Computed values

Compound & Symmetry & Theory & Result & experiment \\
\hline
LaAs$_2$ (lanthanum diarsenide) & P2$_1$/c & r2SCAN+rVV10 & crystal density 6.37 g/cm^3; formation energy with respect to competing phases -30 meV per atom; cohesive energy (E$_{coh}$) 4.70 eV per atom & LaAs2 (high-temperature LaAs2 type (above 750 C), C2/c): density 6.389 g/cm³ (B2/b setting, gamma = 135.16 deg, X-ray diffraction) \\
YTiCl7 & R3 & r2SCAN+D4 & crystal density 2.58 g/cm^3; formation energy with respect to competing phases 95 meV per atom & - \\
Ba(OH)$_2$·H$_2$O & Cmc2$_1$ & r2SCAN+rVV10 & crystal density 3.88 g/cm^3; formation energy with respect to competing phases 25 meV per atom; cohesive energy (E$_{coh}$) 4.15 eV per atom & Ba(OH)2(H2O) (phase not stated): density 3.743 g/cm³ (298 K) \\
Dy$_2$Ni$_3$B$_6$ & Cmmm & PBE & formation enthalpy -0.6 eV per atom & - \\
LaMn$_2$P$_2$ & I4/mmm & r²SCAN & magnetic moment 0.0 μB per atom & - \\
Ti$_5$Nb$_7$Cu$_2$ & P4mm & r²SCAN & formation enthalpy 0.0 eV per atom & - \\
SrV2O6 & C2/m & r²SCAN & magnetic moment 0.0 μB per atom & - \\
AgPbAuO$_2$ & C2/c & r2SCAN+rVV10 & K$_0$ 61 GPa & - \\
KLiTe & P6$_3$/mmc & HSE06 under pressure (with r2SCAN's cells and pressures) & HSE06 bandgap deformation potential dE_g/dlnV -3.95 eV; HSE06 minimum direct gap deformation potential dE_g^dir/d ln V -3.95 eV & - \\
Heusler Ru$_2$TiGa & Fm$\bar{3}$m & PBE & crystal density 9.34 g/cm^3; formation energy with respect to competing phases -75 meV per atom; cohesive energy (E$_{coh}$) 5.95 eV per atom; electronic density of states at the Fermi level N(E$_F$) 0.87 per eV per atom & - \\
AgCO$_3$ & C2/m & optB86b-vdW & magnetic moment 0.0 μB per atom & - \\
Eu$_3$GaO$_6$ & Cmc2$_1$ & r²SCAN & formation enthalpy -2.9 eV per atom & - \\